Simulation summary

According to Boltzmann equation in r2SCAN, with La's mass set to 45, La$_{3}$Al$_{5}$O$_{12}$ garnet (temperature: 300, grain: 20, mass of: La, mass: 45.0) has an orientation-averaged phonon thermal conductivity at 300 K from the Boltzmann transport equation using r²SCAN and a modified mass for one element of 8.96 W/m·K, a largest principal value of the r2SCAN BTE lattice thermal conductivity tensor at 300 K with the mass of one element artificially altered of 8.96 W/m·K, a lattice thermal conductivity along the least conductive direction at 300 K (BTE, r2SCAN, one element's atomic mass modified) of 8.96 W/m·K, a ratio of κ$_{ph}$ along the most conductive direction to that along the least conductive at 300 K with one element assigned a different mass (Boltzmann transport, r²SCAN meta-GGA) of 1.00, a κ$_{lat}$ (avg., isotopically pure, 300 K, r2SCAN-BTE, mass of one element modified) of 9.50 W/m·K and an average frequency-normalised phonon broadening at 300 K from Boltzmann transport in r2SCAN with a modified mass for one element of 1.23 %.
According to r2SCAN+rVV10, Sc$_{2}$InS (space group P6$_{3}$/mmc, no. 194) has a shear modulus of 52 GPa and a Young's modulus E of 129 GPa.